DFT results

[PBEsol] Pt [Fm-3m], free-standing (111) slab, 0.68 nm thick,, 3-atomic-layer slab, ordered O adsorption on the top side at a coverage of 7.5 × 10¹⁴ atoms/cm²: vertical distance of oxygen above the slab's uppermost atom = 1.14 Å, closest contact distance from adsorbed oxygen to any platinum atom = 2.01 Å